InGaZnO4 quenched into the amorphous state at 270 K ps⁻¹, O atom (bonded to 2 Ga and 2 Zn; 2.61 Å from the defect) at an O vacancy (charge 0; the missing O was bonded to 1 In, 2 Ga and 1 Zn; nearest metals In at 1.2 Å, Ga at 1.7 Å, Ga at 2.3 Å, Zn at 2.6 Å and In at 3.6 Å)
functional: DFT (r2SCAN)
remark: such values missed their lab check; a learned potential made the glass
oxygen-17 quadrupolar coupling C_Q: 3.36 MHz
asymmetry parameter of the nuclear quadrupole interaction: 0.33

amorphous phase of In-Ga-Zn-O with 1:4:1 cation stoichiometry, O atom (bonded to 3 Ga at 1.86 to 1.99 Å), undefected host, quenched structure no. 1
functional: r²SCAN with semicore states
remark: such values missed their lab check; a learned potential made the glass
oxygen-17 quadrupolar coupling C_Q: 6.32 MHz

amorphous In2O3, O atom (bonded to 3 In; 2.58 Å from the defect) at interstitial H (charge -1; as H on metal; nearest metals In at 2.0 Å, In at 2.0 Å, In at 2.6 Å, In at 2.8 Å and In at 3.4 Å)
functional: DFT (r2SCAN)
remark: such values missed their lab check; a learned potential made the glass; usually not the lowest form at this charge
oxygen-17 quadrupolar coupling C_Q: 4.96 MHz
asymmetry parameter of the nuclear quadrupole interaction: 0.56

amorphous phase of In-Ga-Zn-O with 2:2:1 cation stoichiometry, O atom (bonded to 2 In, 1 Ga and 1 Zn; to 1 In, 1 Ga and 1 Zn without the defect; 3.45 Å from the defect) at interstitial H (charge +1; as a hydroxyl; nearest metals Ga at 2.4 Å, Zn at 2.5 Å, Ga at 2.5 Å, Ga at 2.8 Å and In at 2.9 Å)
functional: DFT (r2SCAN)
remark: such values missed their lab check; a learned potential made the glass; includes a lasting rearrangement of the glass
oxygen-17 quadrupolar coupling C_Q: -1.70 MHz
asymmetry parameter of the nuclear quadrupole interaction: 0.71

amorphous phase of In-Ga-Zn-O with 4:2:3 cation stoichiometry, O atom (bonded to 4 In; 3.35 Å from the defect) at an O vacancy (charge +2; the missing O was bonded to 2 In, 1 Ga and 1 Zn; nearest metals Zn at 2.0 Å, In at 2.3 Å, In at 2.4 Å, Ga at 2.5 Å and Ga at 2.7 Å)
functional: LAK on r²SCAN geometries
remark: such values missed their lab check; a learned potential made the glass
oxygen-17 quadrupolar coupling C_Q: -2.73 MHz

amorphous phase of In-Ga-Zn-O with 1:3:2 cation stoichiometry, O atom (bonded to 1 In and 2 Ga; 3.04 Å from the defect) at an O vacancy (charge 0; the missing O was bonded to 2 In, 1 Ga and 1 Zn; nearest metals In at 1.4 Å, Ga at 1.6 Å, In at 2.5 Å, Zn at 2.6 Å and Ga at 3.7 Å)
functional: HSE06 on r²SCAN geometries
remark: such values missed their lab check; a learned potential made the glass
oxygen-17 quadrupolar coupling C_Q: 3.98 MHz

In-Zn-O in the amorphous phase (In:Zn at. ratio 5:1), O atom (bonded to 3 In and 1 Zn at 2.04 to 2.17 Å), undefected host, quenched structure no. 1
functional: LAK on r²SCAN geometries
remark: such values missed their lab check; a learned potential made the glass
oxygen-17 quadrupolar coupling C_Q: 1.71 MHz

amorphous Ga-Zn oxide (Ga:Zn = 1:1), O atom (bonded to 1 Ga and 3 Zn; 3.28 Å from the defect) at an O vacancy (charge 0; the missing O was bonded to 1 Ga and 2 Zn; nearest metals Ga at 1.4 Å, Zn at 1.6 Å, Zn at 2.2 Å, Ga at 3.1 Å and Ga at 3.5 Å)
functional: DFT (r2SCAN)
remark: such values missed their lab check; a learned potential made the glass
oxygen-17 quadrupolar coupling C_Q: -3.28 MHz
asymmetry parameter of the nuclear quadrupole interaction: 0.63

amorphous phase of In-Ga-Zn-O with 3:1:1 cation stoichiometry, O atom (bonded to 2 In and 1 Ga; 3.51 Å from the defect) at interstitial H (charge +1; as a hydroxyl; nearest metals Zn at 2.5 Å, In at 2.7 Å, Zn at 2.7 Å, In at 2.8 Å and Zn at 2.8 Å)
functional: HSE06 on r²SCAN geometries
remark: such values missed their lab check; a learned potential made the glass
oxygen-17 quadrupolar coupling C_Q: 3.93 MHz

amorphous In-Ga-Zn oxide (In:Ga:Zn = 1:1:4), O atom (bonded to 1 Ga and 3 Zn; 3.08 Å from the defect) at an O vacancy holding two H (charge +2; as one H on metal and a hydroxyl; the missing O was bonded to 1 Ga and 2 Zn; nearest metals Ga at 1.8 Å, Zn at 1.9 Å, Zn at 2.9 Å, Ga at 3.3 Å and Zn at 3.4 Å)
functional: HSE06 on r²SCAN geometries
remark: such values missed their lab check; a learned potential made the glass
oxygen-17 quadrupolar coupling C_Q: -3.06 MHz

amorphous In-Zn oxide (In:Zn = 1:5), O atom (bonded to 3 In and 1 Zn; to 3 In and 2 Zn without the defect; 2.82 Å from the defect) at interstitial H (charge -1; as a hydroxyl; nearest metals Zn at 2.4 Å, Zn at 2.5 Å, Zn at 2.5 Å, Zn at 2.5 Å and Zn at 2.6 Å)
functional: LAK on r²SCAN geometries
remark: such values missed their lab check; a learned potential made the glass; it may ionize in a larger cell; metals trap two of the electrons, and in HSE06 such forms are almost never as stable as charge +1
oxygen-17 quadrupolar coupling C_Q: -1.71 MHz

amorphous phase of In-Ga-Zn-O with 2:1:2 cation stoichiometry, O atom (bonded to 3 In and 1 Ga at 2.05 to 2.16 Å), undefected host, quenched structure no. 4
functional: LAK on r²SCAN geometries
remark: such values missed their lab check; a learned potential made the glass
oxygen-17 quadrupolar coupling C_Q: -2.58 MHz

amorphous phase of In-Ga-Zn-O with 2:1:1 cation stoichiometry, O atom (bonded to 2 In, 1 Ga and 1 Zn at 1.90 to 2.28 Å), undefected host, quenched structure no. 3
functional: DFT (r2SCAN)
remark: such values missed their lab check; a learned potential made the glass
oxygen-17 quadrupolar coupling C_Q: 1.78 MHz
asymmetry parameter of the nuclear quadrupole interaction: 0.69

In-Zn-O in the amorphous phase (In:Zn at. ratio 1:1), O atom (bonded to 3 In and 1 Zn; 3.92 Å from the defect) at an O vacancy holding one H (charge +1; as H on metal; the missing O was bonded to 1 In and 3 Zn; nearest metals Zn at 1.9 Å, Zn at 2.0 Å, Zn at 2.2 Å, In at 2.4 Å and Zn at 3.0 Å)
functional: HSE06 on r²SCAN geometries
remark: such values missed their lab check; a learned potential made the glass
oxygen-17 quadrupolar coupling C_Q: 2.20 MHz

amorphous phase of In-Ga-Zn-O with 1:1:2 cation stoichiometry, O atom (bonded to 1 In, 1 Ga and 1 Zn; to 1 In, 1 Ga and 2 Zn without the defect; 2.91 Å from the defect) at interstitial H (charge -1; as a hydroxyl; nearest metals Zn at 2.3 Å, Zn at 2.5 Å, Zn at 2.6 Å, In at 2.9 Å and Zn at 2.9 Å)
functional: DFT (r2SCAN)
remark: such values missed their lab check; a learned potential made the glass; it may ionize in a larger cell; metals trap two of the electrons, and in HSE06 such forms are almost never as stable as charge +1; includes a lasting rearrangement of the glass; the sign means little, as η is near 1
oxygen-17 quadrupolar coupling C_Q: 3.90 MHz
asymmetry parameter of the nuclear quadrupole interaction: 0.93

amorphous phase of In-Ga-Zn-O with 5:1:6 cation stoichiometry, O atom (bonded to 2 In and 2 Zn; 3.75 Å from the defect) at interstitial H (charge -1; as a hydroxyl; nearest metals Zn at 2.4 Å, Zn at 2.5 Å, Zn at 2.5 Å, Ga at 2.7 Å and In at 2.8 Å)
functional: HSE06 on r²SCAN geometries
remark: such values missed their lab check; a learned potential made the glass; it may ionize in a larger cell; metals trap two of the electrons, and in HSE06 such forms are almost never as stable as charge +1; includes a lasting rearrangement of the glass
oxygen-17 quadrupolar coupling C_Q: 1.63 MHz

Ga-Zn-O in the amorphous phase (Ga:Zn at. ratio 2:1), O atom (bonded to 3 Zn; to 1 Ga and 3 Zn without the defect; 2.40 Å from the defect) at an O vacancy (charge +2; the missing O was bonded to 2 Ga and 2 Zn; nearest metals Ga at 1.8 Å, Zn at 2.3 Å, Zn at 2.6 Å, Ga at 2.6 Å and Zn at 3.0 Å)
functional: HSE06 on r²SCAN geometries
remark: such values missed their lab check; a learned potential made the glass; includes a lasting rearrangement of the glass
oxygen-17 quadrupolar coupling C_Q: 5.26 MHz

amorphous In-Ga-Zn oxide (In:Ga:Zn = 10:1:1), O atom (bonded to 3 In and 1 Ga; 2.83 Å from the defect) (the higher in coupling of 2 such) at an O vacancy holding one H (charge +1; as H on metal; the missing O was bonded to 4 In; nearest metals In at 2.0 Å, In at 2.3 Å, In at 2.6 Å, In at 2.7 Å and Ga at 3.4 Å)
functional: HSE06 on r²SCAN geometries
remark: such values missed their lab check; a learned potential made the glass
oxygen-17 quadrupolar coupling C_Q: 3.01 MHz

amorphous phase of In-Ga-Zn-O with 4:1:1 cation stoichiometry, O atom (bonded to 3 In and 1 Ga at 2.09 to 2.30 Å), undefected host, quenched structure no. 1
functional: DFT (r2SCAN)
remark: such values missed their lab check; a learned potential made the glass; the sign means little, as η is near 1
oxygen-17 quadrupolar coupling C_Q: 3.49 MHz
asymmetry parameter of the nuclear quadrupole interaction: 0.96

amorphous Ga-Zn oxide (Ga:Zn = 1:2), O atom (bonded to 4 Zn at 1.94 to 2.00 Å) (the higher in coupling of 2 such), defect-free, quenched sample 2
functional: LAK on r²SCAN geometries
remark: such values missed their lab check; a learned potential made the glass
oxygen-17 quadrupolar coupling C_Q: 1.79 MHz

In-Zn-O in the amorphous phase (In:Zn at. ratio 1:3), O atom (bonded to 3 In and 1 Zn; 3.63 Å from the defect) at an O vacancy (charge +2; the missing O was bonded to 1 In and 4 Zn; nearest metals Zn at 2.0 Å, Zn at 2.0 Å, In at 2.3 Å, Zn at 2.8 Å and Zn at 2.9 Å)
functional: LAK on r²SCAN geometries
remark: such values missed their lab check; a learned potential made the glass; the sign means little, as η is near 1
oxygen-17 quadrupolar coupling C_Q: -1.44 MHz

Ga-Zn-O in the amorphous phase (Ga:Zn at. ratio 1:5), O atom (bonded to 1 Ga and 2 Zn; 3.47 Å from the defect) at interstitial H (charge +1; as a hydroxyl; nearest metals Zn at 2.6 Å, Zn at 2.7 Å, Zn at 2.8 Å, Zn at 3.0 Å and Zn at 3.0 Å)
functional: LAK on r²SCAN geometries
remark: such values missed their lab check; a learned potential made the glass; includes a lasting rearrangement of the glass
oxygen-17 quadrupolar coupling C_Q: 3.81 MHz

amorphous In-Ga-Zn oxide (In:Ga:Zn = 5:1:3), O atom (bonded to 3 In and 1 Ga; 3.47 Å from the defect) at interstitial H (charge +1; as a hydroxyl; nearest metals Zn at 2.3 Å, In at 2.6 Å, In at 2.7 Å, In at 2.8 Å and In at 2.9 Å)
functional: HSE06 on r²SCAN geometries
remark: such values missed their lab check; a learned potential made the glass; the sign means little, as η is near 1
oxygen-17 quadrupolar coupling C_Q: -2.02 MHz

amorphous In-Ga-Zn oxide (In:Ga:Zn = 3:2:1), O atom (bonded to 3 In and 1 Ga at 1.88 to 2.35 Å), defect-free, quenched sample 1
functional: DFT (r2SCAN)
remark: such values missed their lab check; a learned potential made the glass
oxygen-17 quadrupolar coupling C_Q: 1.68 MHz
asymmetry parameter of the nuclear quadrupole interaction: 0.78

amorphous phase of In-Ga-Zn-O with 3:1:2 cation stoichiometry, O atom (bonded to 2 In, 1 Ga and 1 Zn; 3.83 Å from the defect) at an O vacancy holding one H (charge +1; as H on metal; the missing O was bonded to 1 In and 3 Zn; nearest metals Zn at 2.0 Å, In at 2.1 Å, Zn at 2.4 Å, Zn at 2.5 Å and Zn at 3.4 Å)
functional: DFT (r2SCAN)
remark: such values missed their lab check; a learned potential made the glass
oxygen-17 quadrupolar coupling C_Q: 3.03 MHz
asymmetry parameter of the nuclear quadrupole interaction: 0.34

In-Ga-O in the amorphous phase (In:Ga at. ratio 3:1), O atom (bonded to 2 In and 1 Ga; 2.46 Å from the defect) at interstitial H (charge -1; as H on metal; nearest metals In at 1.8 Å, In at 2.0 Å, Ga at 2.4 Å, In at 2.9 Å and In at 3.5 Å)
functional: LAK on r²SCAN geometries
remark: such values missed their lab check; a learned potential made the glass; usually not the lowest form at this charge; includes a lasting rearrangement of the glass
oxygen-17 quadrupolar coupling C_Q: 4.57 MHz

In-Ga-O in the amorphous phase (In:Ga at. ratio 1:2), O atom (bonded to 1 In and 2 Ga; 2.76 Å from the defect) at an O vacancy holding one H (charge +1; as H on metal; the missing O was bonded to 1 In and 3 Ga; nearest metals Ga at 2.1 Å, Ga at 2.1 Å, In at 2.2 Å, Ga at 2.4 Å and Ga at 3.2 Å)
functional: DFT (r2SCAN)
remark: such values missed their lab check; a learned potential made the glass
oxygen-17 quadrupolar coupling C_Q: 5.23 MHz
asymmetry parameter of the nuclear quadrupole interaction: 0.37

Ga-Zn-O in the amorphous phase (Ga:Zn at. ratio 5:1), O atom (bonded to 3 Ga; 2.45 Å from the defect) at an O vacancy holding two H (charge 0; as two H on metals; the missing O was bonded to 2 Ga and 2 Zn; nearest metals Zn at 1.8 Å, Ga at 2.0 Å, Ga at 2.1 Å, Zn at 2.3 Å and Ga at 3.3 Å)
functional: HSE06 on r²SCAN geometries
remark: such values missed their lab check; a learned potential made the glass; the sign means little, as η is near 1
oxygen-17 quadrupolar coupling C_Q: 6.46 MHz